Simulation summary

1. Mg4IrPt2 (R-3m, #166): r2SCAN meta-GGA density of states at the Fermi level 0.25 per eV per atom
2. Ca2Mg17 (R-3m, #166): r2SCAN meta-GGA density of states at the Fermi level 0.44 per eV per atom
3. YPd2GeSi (P4/nmm, #129): r2SCAN meta-GGA density of states at the Fermi level 0.49 per eV per atom
4. Y2FeIr4P3 (P-4m2, #115): r2SCAN meta-GGA density of states at the Fermi level 0.21 per eV per atom